PBEsol on HSE06 geometries predicts that Al on Ga's site next to interstitial N in wurtzite GaN [P63mc] (charge 0, spin 1/2, about C1 symmetry, nucleus: Ga with 4 N at 1.91 to 1.96 Å, 4.42 Å from the atom with the most spin) has an e²qQ/h for ⁶⁹Ga of 6.55 MHz and an integrated spin magnetization in the atom's Voronoi volume of 0.003 electrons.